Simulation summary

When the gas-phase dissociation SeH(OiPr)⁻ → SeH + OiPr⁻ is calculated with ωB97M-V//ωB97X-D3(BJ) (remark: not checked against measurements), the ΔE of dissociation at 0 K is 1.03 eV.
We ran ωB97M-V//ωB97X-D3(BJ) on the dissociation of MoF2Cl⁻ into MoFCl⁻ and F in the gas phase (remark: not checked against measurements) and found that its ΔE of dissociation at 0 K is 5.18 eV.
We ran ωB97M-V//ωB97X-D3(BJ) on the dissociation of gas-phase PtOCl2⁺ into PtCl2⁺ and O (remark: not checked against measurements) and found that its ΔE of dissociation at 0 K is 2.87 eV.
When the gas-phase dissociation SiI(OMe)2⁻ → SiI(OMe) + OCH3⁻ is calculated with ωB97M-V//ωB97X-D3(BJ) (remark: not checked against measurements), the ΔE of dissociation at 0 K is 3.79 eV.
When the dissociation of gaseous WF2Cl⁺ into WFCl and F⁺ is calculated with ωB97M-V//ωB97X-D3(BJ) (remark: not checked against measurements; a ground state's spin is unsure), the ΔE of dissociation at 0 K is 14.38 eV.
When the gas-phase dissociation TaCl5(AsH3)⁺ (in loosely held pieces) → TaCl5 + AsH3⁺ is calculated with ωB97M-V//ωB97X-D3(BJ) (remark: not checked against measurements; DFT may falsely share the charge between the ion's pieces), the ΔE of dissociation at 0 K is 0.92 eV.
When the gas-phase dissociation AlCl2(NHtBu)⁺ → AlCl(NHtBu)⁺ (rearranged) + Cl is calculated with ωB97M-V//ωB97X-D3(BJ) (remark: not checked against measurements), the ΔE of dissociation at 0 K is 2.95 eV.
We ran ωB97M-V//ωB97X-D3(BJ) on the gas-phase dissociation GaMe2(OCH2CF3)⁺ → GaMe(OCH2CF3) + CH3⁺ (remark: not checked against measurements) and found that its ΔE of dissociation at 0 K is 3.90 eV.
When the gas-phase dissociation NbCl4(NHMe)⁻ → NbCl3(NHMe) + Cl⁻ is calculated with ωB97M-V//ωB97X-D3(BJ) (remark: not checked against measurements), the ΔE of dissociation at 0 K is 2.32 eV.
We ran ωB97M-V//ωB97X-D3(BJ) on the dissociation of TaHF2⁻ into TaF2 and H⁻ in the gas phase (remark: not checked against measurements; a ground state's spin is unsure) and found that its ΔE of dissociation at 0 K is 3.32 eV.
We ran ωB97M-V//ωB97X-D3(BJ) on the gas-phase dissociation Rh(Me-amd)(C2H4)⁺ → Rh(C2H4)⁺ + Me-amd (Me-amd: N,N'-dimethylacetamidinato) (remark: not checked against measurements) and found that its ΔE of dissociation at 0 K is 3.59 eV.
When the dissociation of GaFBr2⁻ into GaFBr⁻ and Br in the gas phase is calculated with ωB97M-V//ωB97X-D3(BJ) (remark: not checked against measurements), the ΔE of dissociation at 0 K is 2.31 eV.
When the dissociation of gaseous HfCl(NH3)⁺ into Hf(NH3) and Cl⁺ is calculated with ωB97M-V//ωB97X-D3(BJ) (remark: not checked against measurements; spin-contaminated), the ΔE of dissociation at 0 K is 12.80 eV.
When the gas-phase dissociation BuPO3H2⁺ (rearranged) → nBu⁺ (rearranged) + PO(OH)2 (parent molecule: butylphosphonic acid) is calculated with ωB97M-V//ωB97X-D3(BJ) (remark: not checked against measurements), the ΔE of dissociation at 0 K is 2.36 eV.
We ran ωB97M-V//ωB97X-D3(BJ) on the gas-phase dissociation Se(iPr)Cl⁺ → SeCl⁺ + iPr (remark: not checked against measurements) and found that its ΔE of dissociation at 0 K is 3.35 eV.
We ran ωB97M-V//ωB97X-D3(BJ) on the gas-phase dissociation SnCl3(OSiMe3)⁺ → SnCl3⁺ + OSiMe3 (remark: not checked against measurements) and found that its ΔE of dissociation at 0 K is 3.23 eV.
We ran ωB97M-V//ωB97X-D3(BJ) on the gas-phase dissociation SnMe3(OSiH3)⁻ → SnMe3 + SiH3O⁻ (remark: not checked against measurements; the ion is at best metastable; a dipole-bound anion wouldn't show in this basis) and found that its ΔE of dissociation at 0 K is 1.13 eV.
We ran ωB97M-V//ωB97X-D3(BJ) on the reaction CF3CH2OCF2CHF2⁺(g) → CHF2CF2OCH2⁺(g) + CF3(g) (parent molecule: 1,1,2,2-tetrafluoroethyl 2,2,2-trifluoroethyl ether) (remark: not checked against measurements) and found that its ΔE of dissociation at 0 K is 0.83 eV.
When the gas-phase dissociation MoO2Br⁻ → MoOBr + O⁻ is calculated with ωB97M-V//ωB97X-D3(BJ) (remark: not checked against measurements; unsure, as CCSD(T) disagrees; a ground state's spin is unsure), the ΔE of dissociation at 0 K is 7.23 eV.
We ran ωB97M-V//ωB97X-D3(BJ) on the gas-phase dissociation Mo(iPrCp)2⁺ → Mo(iPrCp)⁺ (rearranged) + iPrCp (remark: not checked against measurements) and found that its ΔE of dissociation at 0 K is 5.40 eV.
We ran ωB97M-V//ωB97X-D3(BJ) on the gas-phase dissociation InCpCl2⁺ (rearranged) → InCpCl + Cl⁺ (remark: not checked against measurements) and found that its ΔE of dissociation at 0 K is 8.26 eV.
When the gas-phase dissociation BH3(NHMe2)⁺ → BH3 + HNMe2⁺ is calculated with ωB97M-V//ωB97X-D3(BJ) (remark: not checked against measurements), the ΔE of dissociation at 0 K is 0.84 eV.
When the dissociation of gaseous MgF2⁺ into MgF and F⁺ is calculated with ωB97M-V//ωB97X-D3(BJ) (remark: not checked against measurements; unsure, as CCSD(T) disagrees), the ΔE of dissociation at 0 K is 10.80 eV.
When the dissociation of gas-phase MoCl2(CO)2⁺ into MoCl(CO)2⁺ and Cl is calculated with ωB97M-V//ωB97X-D3(BJ) (remark: not checked against measurements; a ground state's spin is unsure), the ΔE of dissociation at 0 K is 3.49 eV.